Computed values

According to r²SCAN, Pd2Pt5Al in I4/mmm has a CIE 1976 lightness of 88, an a* of 0.00, a color parameter b* of 4 and a C* of 4.
According to r²SCAN, Pt4RhNb in No. 65 has a CIE 1976 lightness of 84, an a* of -1, a color parameter b* of -1 and a C* of 2.
At the r²SCAN level, Cu2RhGe in Fmmm shows a CIE 1976 lightness of 77, an a* of 1, a color parameter b* of 2 and a C* of 2.
At the r²SCAN level, Sn2Fe3S2 in No. 166 shows a CIE 1976 lightness of 76, an a* of -1, a color parameter b* of 11 and a C* of 11.